First-principles data

According to r2SCAN, tetragonal YPdPt2 [P4/mmm] has a density of 14.14 g/cm³, an energy above competing phases of -5 meV/atom, a cohesive energy of 5.91 eV/atom and a states at Fermi level of 0.61 per eV per atom.
At the r²SCAN+rVV10 level, hexagonal KAuPo [P63/mmc] shows a density of 7.59 g/cm³, an energy above competing phases of 3 meV/atom, a cohesive energy of 2.98 eV/atom and a states at Fermi level of 0.05 per eV per atom.
According to r²SCAN+rVV10, monoclinic RbCl5 [Cm] has a density of 2.41 g/cm³, an energy above competing phases of 54 meV/atom and a cohesive energy of 2.11 eV/atom.
According to r2SCAN, antiferroelectric NaCN has a density of 1.72 g/cm³, an energy above competing phases of 191 meV/atom and a cohesive energy of 4.79 eV/atom. Measurements on NaCN (Fm-3m) find a density of 1.6 g/cm³ (298 K).
According to r2SCAN, hexagonal AgBr [P63/mmc] has a density of 6.42 g/cm³, an energy above competing phases of 58 meV/atom and a cohesive energy of 2.50 eV/atom. Measurements on AgBr (Fm-3m) find a cohesive energy of 496.8 kJ/mol (enthalpy of atomisation at 298.15 K). Measurements on AgBr (cubic, Fm-3m) find a density of 6473 kg/m³ (293 K).
At the r2SCAN level, monoclinic CaAg3(CN)5 [Pm] shows a density of 2.74 g/cm³ and a cohesive energy of 5.02 eV/atom.
According to r2SCAN, cubic ZrGa3 [Pm-3m] has a density of 7.29 g/cm³, an energy above competing phases of 40 meV/atom, a cohesive energy of 4.03 eV/atom and a states at Fermi level of 0.36 per eV per atom.
At the r2SCAN level, rhombohedral YInSe2 [R-3m] shows a density of 5.25 g/cm³, an energy above competing phases of 37 meV/atom and a cohesive energy of 4.40 eV/atom.